ordered Hf0.5Zr0.25Ti0.25O2 (space group Pm), -2.4% axial strain in the [001] direction by DFT-PBEsol → mean atomic volume 11.0 Å3/atom